First-principles data

monoclinic Rb2PbGe2Se4 [C2/m, monoclinic]; LDA; calculated bandgap: 0.70 eV